Simulation summary

Ba4Pt3Ag in Pmm2 by r2SCAN meta-GGA → mean Bader basin volume (Ba) 28.3 Å³, mean Bader basin volume (Pt) 34.2 Å³, mean Bader basin volume (Ag) 31.6 Å³
Mg2Al in No. 63 by r2SCAN meta-GGA → mean Bader basin volume (Mg) 8.3 Å³, mean Bader basin volume (Al) 43.5 Å³
Cr2Ni5Rh in No. 71 by r2SCAN meta-GGA → mean Bader basin volume (Cr) 10.3 Å³, mean Bader basin volume (Ni) 11.5 Å³, mean Bader basin volume (Rh) 14.9 Å³
BaPtPb3 in I4mm by r2SCAN meta-GGA → mean Bader basin volume (Ba) 29.5 Å³, mean Bader basin volume (Pt) 28.8 Å³, mean Bader basin volume (Pb) 30.6 Å³